1. LiGaAsI [R3m], (11-20) surface, 10.4 Å film: HSE06@PBE calculated Eg 1.70 eV